Calculated properties

We ran r2SCAN+D4 on AuCN (R3m) and found that its average volume per atom is 18 A^3/atom.